First-principles data

| formula | case | theory | remark | result |
|---|---|---|---|---|
| the reaction CCHCHCHC(C)CHC* → CCHC(C)CHCHCC* + H* on Ru(0001) precovered with 3.9 O per nm² | 1.02 nm² cell | optB88-vdW//rev-vdW-DF2 | the same calculation in rev-vdW-DF2 missed its lab check on clean surfaces' barriers | intrinsic activation energy of the surface step, from the adsorbed reactant 1.77 eV; ΔE_TS relative to the clean surface (gas-phase reference for both) 1.28 eV |
| reaction Mo((CH3)3CN)(N(CH3)2)* → Mo((CH3)3CN)* + N(CH3)2* on Mo(321) | - | r2SCAN+rVV10//rev-vdW-DF2 | the same calculation in rev-vdW-DF2 missed its lab check; a ligand is bound by another atom than usual | intrinsic activation energy of the surface step, from the adsorbed reactant 0.89 eV |